{"formula": "reaction CoCp(CO)2* → CoCp(CO)* + CO* on Si-terminated CoSi2(111) precovered with 2.7 N(CH3)2 per nm²", "case": "1.49 nm² cell", "xc": "rev-vdW-DF2", "cobalt-carbon distance in the activated complex (bond being broken) [angstrom]": 2.91, "modulus of the imaginary harmonic frequency of the transition structure on a rigid slab [cm-1]": 61, "net charge on the adsorbate at the saddle point (Bader partitioning) [e]": -0.61, "zero-point energy contribution to the forward activation barrier [eV]": -0.03}